DFT (PBE) predicts that orthorhombic MgCuPCl (Pmm2) (uniaxial strain ε = +0.75% along [100]) has a lattice constant a of 3.522 Å, a lattice constant b of 4.267 Å, a lattice constant c of 6.105 Å, a density of 2.792 g/cm³, a mean distance to the nearest neighbour of 2.327 Å and a shortest distance from P to its first shell of neighbours of 2.209 Å.
DFT (r2SCAN) gives trigonal Pb5C4Ge (P3m1) (under an applied pressure of 1 GPa) a lattice constant a of 3.836 Å, a lattice constant c of 16.31 Å, a density of 9.238 g/cm³, a mean distance to the nearest neighbour of 2.337 Å, a shortest distance from C to its first shell of neighbours of 2.266 Å and a longest distance from C to its first shell of neighbours of 2.340 Å.
DFT (r2SCAN) gives triclinic TiSi2GeO8 (P-1) (under an applied pressure of 8 GPa) a lattice constant a of 4.312 Å, a lattice constant b of 5.092 Å, a lattice constant c of 5.102 Å, a density of 4.919 g/cm³, a mean distance to the nearest neighbour of 1.781 Å and a shortest distance from Si to its first shell of neighbours of 1.740 Å.
DFT (PBE) predicts that cubic Tm2Mn21B6 (Fm-3m) has a lattice constant a of 10.77 Å.
DFT (PBEsol) gives Cd2ZnN2 (I4/mmm) (-0.75% uniaxial strain along [110]) a lattice constant a of 3.373 Å, a lattice constant c of 12.70 Å, a density of 7.314 g/cm³, a mean distance to the nearest neighbour of 2.057 Å, a shortest distance from Zn to its first shell of neighbours of 1.839 Å and a longest distance from Zn to its first shell of neighbours of 1.839 Å.
PBE+D3(BJ) gives rhombohedral Ga2Se2Te (R3m) a lattice constant a of 3.753 Å, a lattice constant c of 28.29 Å, a density of 6.136 g/cm³ and a mean distance to the nearest neighbour of 2.628 Å.
DFT (PBEsol) gives defect chalcopyrite ZnGa2Te4 (I-4) a lattice constant a of 5.929 Å, a lattice constant c of 11.78 Å, a density of 5.735 g/cm³ and a mean distance to the nearest neighbour of 2.635 Å. In the lab, it shows a = 5.937, c = 11.87 Å (defect chalcopyrite, 298 K, structure uncertain) and a density of 5.67 g/cm³ (defect chalcopyrite, structure uncertain).
DFT (r2SCAN) gives monoclinic Ti2V2Si3Ge (Pm) (uniaxial strain ε = -2.4% along [100]) a lattice constant a of 4.789 Å, a lattice constant b of 3.657 Å, a lattice constant c of 6.411 Å, a density of 5.244 g/cm³, a mean distance to the nearest neighbour of 2.443 Å and a shortest distance from Ti to its first shell of neighbours of 2.459 Å.